First-principles data

Within r2SCAN, MgPtZn2 (No. 139) is found to have a formation energy from the elements of -0.54 eV atom⁻¹.
KGaTe2 (No. 43) was studied in r2SCAN+rVV10, where its formation energy from the elements equals -0.79 eV atom⁻¹.
Within r2SCAN, PtSnGe (F-43m) is found to have a formation energy from the elements of -0.32 eV atom⁻¹.
Within r2SCAN, Ba24AuIn16P31 (No. 1) is found to have a formation energy from the elements of -1.01 eV atom⁻¹.
Within r2SCANh, Cu6Ge5O14(CO4) (No. 1) is found to have a formation energy from the elements of -1.31 eV atom⁻¹.
Mg2As2O7 (P-3) was studied in r2SCAN, where its formation energy from the elements equals -1.85 eV atom⁻¹.
Within r2SCAN, KAsTeO6 (No. 74) is found to have a formation energy from the elements of -1.37 eV atom⁻¹.
Hf6Hg5C5 (No. 164) was studied in r2SCAN, where its formation energy from the elements equals -0.72 eV atom⁻¹.